Computed values

YAgTeS (R-3m), (10-14) surface, ending in S over Ag by r2SCAN+rVV10 -> vertical relaxation of surface sulfur (negative towards the centre of the slab) 0.11 angstrom